Task: estimate the r²SCAN result for Mn3O8P2 (space group No. 14).
Answer: net moment 0.39 μB per atom

Q: What does LDA give for ScGa2AlO6 (space group R3)?
A: The hole mass (harmonic mean over directions) is 2.071 m_e.